First-principles data

Calculations on hexagonal Li2CuAs (space group P6_3/mmc) (structure optimized with r2SCAN) with HSE06 yield a product ρλ of resistivity and mean free path (constant mean free path, along a) of 91.7 ×10⁻¹⁶ Ω m², a product ρλ of resistivity and mean free path (constant mean free path, along c) of 274 ×10⁻¹⁶ Ω m² and a product ρλ of resistivity and mean free path (constant mean free path, from the conductivity's mean over directions) of 118 ×10⁻¹⁶ Ω m². Calculations on AlMe2Cl adsorbed on GaAs(110), with one OH on each top Ga and one H on each top As (non-dissociative adsorption, θ = 0.74 nm⁻²) with r2SCAN+rVV10 (remark: not checked against measurements; the surface is metastable, as it has a lower form; at best metastable, as a reacted form is lower in r2SCAN+rVV10) yield an adsorption energy (against half a free [AlMe2Cl]2 molecule) of -1.23 eV.